DFT results

According to PET-MAD-S 1.6+D3(BJ) (machine-learned potential), ScAlSe3 (space group Cmc21) has an E_f of -1.4 eV/atom.